Simulation summary

compound; system; theory; remark; energy relative to AbC AbA stacking [meV per unit cell]; vertical separation between the closest atomic planes of neighboring layers [Å]; potential step (top vacuum minus bottom vacuum) [mV]
parallel bilayer of H-WTe2 on SnS2 in AbC CaC stacking; stacking notation starts at the bottom, capitals mark anions, common in-plane lattice imposed on the layers; DFT (LDA); "not checked against measurements; rough, as the gap is nearly or fully closed"; 79.56; 3.863; 290.7